Computed values

We ran PBE0-D3(BJ) on a saddle from the learned potential OrbMol-v2 on the gas-phase abstraction Co(tmeda)Cl2 + Cl → Co(CH3N(CH3)CH2CHN(CH3)CH3)Cl2 + HCl (tmeda: tetramethylethylenediamine) (remark: not checked against measurements; DFT didn't confirm this saddle) and found that its transition-state electronic energy relative to the separated reactants (triplet path) is -20.9 kJ/mol. When a C atom (in C2H6GaO; bonded to 3 H and C) of the adsorbed product of the step O-GaEt2* + H2O → O-GaEt(OH)* + C2H6 (earlier: GaEt3 binds at O-H and loses Et as C2H6) on a-InGaZnO4 functionalized with OH at 6.9 groups/nm² (coverage 0.86 × 10¹⁴ cm⁻²) is calculated with r2SCAN on r2SCAN+rVV10 geometries (remark: one small patch, and a learned potential made the glass; the surface is metastable, as it has a lower form; the product may have lower forms), the Bader charge of C (ground state) is 0.03 e. When carbon incorporated on the aluminum sublattice in α-Al2O3 (space group R-3c) (defects of charge -1 at 1×10²⁰ cm⁻³, no scattering by free electrons or holes, mean over crystal directions) is calculated with r2SCAN + T-matrix and Boltzmann transport (remark: this method missed its lab check on dopants that give free carriers), the lattice thermal conductivity at 300 K (with only the defect's mass change) is 38.6 W/(m K). When ligand dissociation Ru(CH3C(CH)C(CH2)CH3)* → Ru* + CH3C(CH)C(CH2)CH3* on the mixed Al/Ru-terminated (110) face of RuAl is calculated with RPBE//rev-vdW-DF2, the activation barrier from the adsorbed reactant is 0.85 eV.